DFT results

With r2SCAN+rVV10, we obtain for RbYMnSe3 in Cmcm a Rb 4p PDOS per atom integrated over occupied states of 6.0, a mean energy of the filled rubidium 4p states measured from the valence band edge of -10.53 eV, an Y 4d PDOS per atom integrated over occupied states of 1.8, a Mn 3d PDOS per atom integrated over occupied states of 5.4, a mean energy of the filled manganese 3d states measured from the valence band edge of -2.49 eV and a Se 4p PDOS per atom integrated over occupied states of 4.9. With r2SCAN, we obtain for NiAlAm3S7 in P63 a S 3p PDOS per atom integrated over occupied states of 4.6 and a mean energy of the filled sulfur 3p states measured from the valence band edge of -2.80 eV. Calculations on CuCo2Cr6Se12 in C2/m with r2SCAN yield a Se 4p PDOS per atom integrated over occupied states of 4.6 and a band center ε_4p − E_F of occupied Se states of -3.22 eV. With r2SCAN+rVV10, we obtain for CaAl2Cl8 in I41/acd an Al 3p PDOS per atom integrated over occupied states of 1.5, a Cl 3p PDOS per atom integrated over occupied states of 5.5 and a mean energy of the filled chlorine 3p states measured from the valence band edge of -1.43 eV. Calculations on VAsTe in Immm with r2SCAN yield a Te 5s PDOS per atom integrated over occupied states of 1.8, a band center ε_5s − E_F of occupied Te states of -11.76 eV, a Te 5p PDOS per atom integrated over occupied states of 4.2 and a band center ε_5p − E_F of occupied Te states of -3.49 eV. With r2SCAN, we obtain for TiFe2Ni in P4/mmm a Ti 3d PDOS per atom integrated over occupied states of 3.0, a band center ε_3d − E_F of occupied Ti states of -2.44 eV, a Fe 3d PDOS per atom integrated over occupied states of 6.8, a band center ε_3d − E_F of occupied Fe states of -2.56 eV, a Ni 3d PDOS per atom integrated over occupied states of 8.8 and a band center ε_3d − E_F of occupied Ni states of -2.35 eV. Calculations on Rb2AgBrF8 in Immm with r2SCAN yield a Rb 4p PDOS per atom integrated over occupied states of 6.0, a mean energy of the filled rubidium 4p states measured from the valence band edge of -7.92 eV, an Ag 4d PDOS per atom integrated over occupied states of 8.9, a mean energy of the filled silver 4d states measured from the valence band edge of -3.72 eV, a Br 4p PDOS per atom integrated over occupied states of 3.3 and a mean energy of the filled bromine 4p states measured from the valence band edge of -3.75 eV. With r2SCAN, we obtain for Ti4NiZn in P4/mmm a Ti 3d PDOS per atom integrated over occupied states of 3.0, a band center ε_3d − E_F of occupied Ti states of -1.53 eV, a Ni 3d PDOS per atom integrated over occupied states of 8.8, a band center ε_3d − E_F of occupied Ni states of -2.52 eV, a Zn 3d PDOS per atom integrated over occupied states of 9.9 and a band center ε_3d − E_F of occupied Zn states of -7.36 eV. Calculations on Fe5CoPt4 in Pmmm with r2SCAN yield a Fe 3d PDOS per atom integrated over occupied states of 6.5, a band center ε_3d − E_F of occupied Fe states of -3.34 eV, a Co 3d PDOS per atom integrated over occupied states of 7.8, a band center ε_3d − E_F of occupied Co states of -2.44 eV, a Pt 5d PDOS per atom integrated over occupied states of 9.1 and a band center ε_5d − E_F of occupied Pt states of -3.90 eV. With r2SCAN, we obtain for La2Cu4Ga3Ge in P-4m2 a Ga 4s PDOS per atom integrated over occupied states of 1.3, a band center ε_4s − E_F of occupied Ga states of -6.32 eV, a Ga 4p PDOS per atom integrated over occupied states of 2.4, a band center ε_4p − E_F of occupied Ga states of -2.41 eV, a Ge 4s PDOS per atom integrated over occupied states of 1.4 and a band center ε_4s − E_F of occupied Ge states of -8.61 eV. With r2SCAN, we obtain for Ca5Au4Bi in P4/mmm an Au 5d PDOS per atom integrated over occupied states of 9.9, a band center ε_5d − E_F of occupied Au states of -4.71 eV, a Bi 6s PDOS per atom integrated over occupied states of 1.9, a band center ε_6s − E_F of occupied Bi states of -11.10 eV, a Bi 6p PDOS per atom integrated over occupied states of 4.3 and a band center ε_6p − E_F of occupied Bi states of -2.59 eV. Calculations on TmCoC in P42/mmc with r2SCAN yield a Tm 5d PDOS per atom integrated over occupied states of 2.1, a Co 3d PDOS per atom integrated over occupied states of 7.6, a band center ε_3d − E_F of occupied Co states of -2.56 eV, a C 2p PDOS per atom integrated over occupied states of 3.5 and a band center ε_2p − E_F of occupied C states of -3.50 eV.